Simulation summary

Task: estimate the HSE06-D3(BJ)//r2SCAN+rVV10 result for the reaction Ru(C6H6)(chd·H)* + H2 → Ru(chd·H)(H2)* + C6H6 (with the co-reactant's H-H bond parted) on a-HfO2 (6.7 OH/nm²) bearing O-Ru(C6H6)(chd·H)* formed by O-H* + Ru(C6H6)(chd) → O-Ru(C6H6)(chd·H)* (1.19 nm² cell) (remark: not checked against measurements; a structure isn't fully relaxed; one patch of a glass that a learned potential made).
Answer: reaction energy (from the separated reactants to the adsorbed products) -0.71 eV, reaction energy (from the separated reactants to the separated products) 0.27 eV and desorption energy of the gaseous product 0.98 eV